DFT results

SrSeV$_2$O$_8$ (space group C2/m) | r²SCAN | median energy of optical transitions 5.814 eV
CsCl-type nickel monoaluminide, Si on the Ni site (Si$_{Ni}$), 1 in 16 | OFR2 | mean density of states in a window of roughly ±0.4 eV centred on E$_F$ 0.374 states/eV per atom
calcium tin fluoride (CaSnF$_6$) (space group Fm-3m), (001) surface, 8.4 Å film | r²SCAN | surface energy γ 0.34 J m⁻²
Pt2NiAl3 (space group R3m), Ga substituting for Al (site 2 of 3), 16.7% Ga | vdW-DF-cx | mean density of states in a window of roughly ±0.4 eV centred on E$_F$ 0.497 states/eV per atom
UPb$_2$ intermetallic (space group Cmmm), (100) surface, 4.5 Å film | PBEsol+SOC | magnetic moment per atom 0.48 μ_B/atom
SrCaGa$_4$ intermetallic (space group F-43m) | PET-OMAD-S (machine-learned potential) | Hill-averaged shear modulus G$_H$ 32.67 GPa | Hill Young's modulus E$_H$ 80.49 GPa | single-crystal elastic constant C11 92.33 GPa | single-crystal elastic constant C12 28.82 GPa | single-crystal elastic constant C44 33.30 GPa | Poisson's ratio from the Hill-averaged bulk and shear moduli 0.232
magnesium mercury sulfide (MgHg$_2$S$_3$) (space group Imm2), (010) surface, 12.3 Å film | revTPSS (remark: doubtful: it includes the strain energy of another functional's geometry) | surface energy γ 0.18 J m⁻²
CaAg$_2$Sn intermetallic (space group Pmmn) | LDA | mean density of states in a window of roughly ±0.2 eV centred on E$_F$ 0.249 states/eV per atom
gallium aluminum arsenide (Ga$_3$Al$_5$As$_8$) (space group Cm), neutral missing As atom (v$_{As}$) (site 6 of 6), 32-atom cell | LDA (remark: doubtful: the moment doesn't fit the electron count, so bands are partly filled on this k-mesh) | net spin magnetization integrated over the cell 0.524 μ_B | maximum atom-resolved spin moment 0.040 μ_B
barium strontium copper arsenide (Ba$_2$SrCu$_3$As$_3$) (space group R32) | HSE06 | transverse sound velocity v$_t$ of the polycrystalline aggregate 2.531 km s⁻¹ | θ$_D$^el 287.3 K
Ti$_3$Co$_5$Al$_2$ intermetallic (space group P4/mmm), (101) surface, 11.4 Å film | BEEF-vdW | mean density of states in a window of roughly ±0.2 eV centred on E$_F$ 0.645 states/eV per atom | near-E$_F$ spin polarization 22.78 % | maximum atom-resolved spin moment 0.664 μ_B
Hf$_3$ZrC$_2$N$_2$ (space group R3m), neutral missing C atom (v$_{C}$) (next to 6 Hf), 32-atom cell, from the pure elements | LDA (remark: doubtful: it includes the strain energy of another functional's geometry) | defect formation enthalpy ΔH$_f$ 2.15 eV
CrRu$_2$ intermetallic (space group P6$_3$/mmc), (10-10) surface, 3.6 Å film | r²SCAN (remark: doubtful: it includes the strain energy of another functional's geometry) | surface energy γ 2.93 J m⁻²
Al$_3$TeSe$_3$ (space group Pm) | r2SCAN+D3(BJ) (remark: doubtful: it includes the strain energy of another functional's geometry) | E$_{form}$ -0.69 eV per atom
Pt$_2$Ni$_3$Al$_5$ intermetallic (space group P4/mmm), (101) surface, 8.7 Å film | HSE06 | mean density of states in a window of roughly ±0.2 eV centred on E$_F$ 0.304 states/eV per atom
scandium hafnium titanium nitride (Sc$_3$HfTi$_4$N$_8$) (space group C2/m) | BLYP | mean density of states in a window of roughly ±0.4 eV centred on E$_F$ 0.367 states/eV per atom
Li$_3$MgRh$_4$Zn$_4$ intermetallic (space group Cm) | PET-MAD-S 1.6 (machine-learned potential) | E$_{form}$ -0.34 eV per atom
Ru$_2$PO$_5$ (space group I4$_1$/amd) | MACE-MPA-0 (machine-learned potential) | V/N 11.7 A^3/atom
FeIr$_2$ intermetallic (space group C2/m), (100) surface, 14.0 Å film | HSE12s (remark: not the ground state) | computed bandgap energy 0.00 eV
Au5Zn4Ge (space group P4/mmm), (110) surface, 6.8 Å film | optPBE-vdW (remark: doubtful: it includes the strain energy of another functional's geometry) | surface energy γ 0.60 J m⁻²
Ta2AlC MAX phase (space group P63/mmc), Si substituting for C, 1 in 8 | r2SCAN+rVV10 | mean density of states in a window of roughly ±0.4 eV centred on E$_F$ 0.317 states/eV per atom
Ti$_2$Nb$_2$Mo$_5$ intermetallic (space group Immm) | r²SCAN | mean density of states in a window of roughly ±0.4 eV centred on E$_F$ 0.921 states/eV per atom | alloy formation enthalpy from the I4/mmm parent compounds Nb$_4$Mo$_5$ and Ti$_4$Mo$_5$ 5.959 meV/atom
LaAl2C2 (space group P-3m1), neutral La vacancy, 30-atom cell, from the pure elements | r²SCAN | defect formation enthalpy ΔH$_f$ 2.63 eV
vanadyl molybdate (VMoO$_5$) (space group P4/n), Sb on the Mo site (Sb$_{Mo}$), 1 in 4 | r²SCAN | mean density of states in a window of roughly ±0.4 eV centred on E$_F$ 0.157 states/eV per atom | near-E$_F$ spin polarization 99.89 % | net spin magnetization integrated over the cell 3 μ_B | maximum atom-resolved spin moment 0.549 μ_B
Cu$_{15}$In$_4$ intermetallic (space group P4/mmm), Pt on the Cu site (Pt$_{Cu}$) (site 2 of 6), 3.33% Pt | r²SCAN | unit cell dimension a 3.843 Å | c 17.86 Å | mean distance between the dopant and its 12 nearest neighbours 2.738 Å | volume change per atom 0.654 %
MgAl$_2$SeS$_3$ (space group Cm) | SCAN (remark: doubtful) | directionally averaged hole effective mass (harmonic mean) 1.148 m_e
aluminum gallium nitride (AlGaN$_2$) (space group P3m1), (11-20) surface, 7.9 Å film | HSE06@PBE | computed bandgap energy 3.38 eV
CdI2-type nickel(IV) oxide | HSE06+D3(BJ) | computed largest E$_g$ near the Fermi energy 2.433 eV | computed energy gap between occupied and unoccupied states 2.433 eV
Pt$_3$CuAl$_2$ intermetallic (space group P4/mmm), Ag on the Cu site (Ag$_{Cu}$), 1 in 4 | r²SCAN | mean density of states in a window of roughly ±0.4 eV centred on E$_F$ 0.295 states/eV per atom
Sc$_4$RhPdGa$_2$ intermetallic (space group R-3m) | r²SCAN | mean density of states in a window of roughly ±0.4 eV centred on E$_F$ 0.570 states/eV per atom
Bi$_3$O$_4$Br (space group P4/mmm), Ge on the Bi site (Ge$_{Bi}$) (8-fold site), 1 in 12 | HSE06 (remark: doubtful) | computed largest E$_g$ near the Fermi energy 1.126 eV
ZrAg$_2$In intermetallic (space group P4mm) | r²SCAN | V/N 19.7 A^3/atom